Computed values

HSE06 run on ordered Si0.5Ge0.25Sn0.25(100) surface (Ama2), H-capped slab of thickness 10.0 Å finished: calculated minimum vertical band gap = 1.392 eV
mBEEF run on SnPt2Se6 (P-31m), sheet, number of layers: 2 finished: electron effective mass = 1.41 m0
HSE06 run on Mg3Y3CuZn2 (P-62m), (10-10) surface, 19.2 Å film finished: work function Φ = 3.1 eV
r2SCAN run on Hf6CN5 (P2/m), neutral nitrogen vacancy defect (VN) (site 1 of 3), periodic cell with 24 atoms finished: mean radial displacement of the defect's first coordination shell (positive outward) = 0.025 Å, maximum host-atom displacement = 0.067 Å